First-principles data

[r2SCAN's bands with HSE06's correction to the gap (with spin-orbit coupling)] cubic dicalcium stannide (Fm3̄m), temperature: 300, doping: 20: theoretical band gap with spin-orbit coupling, negative for an overlap = 0.95 eV
[r2SCAN's bands with HSE06's correction to the gap (with spin-orbit coupling)] Cs₂CuSb (Cmcm), temperature: 300, doping: 20: theoretical band gap with spin-orbit coupling, negative for an overlap = 1.82 eV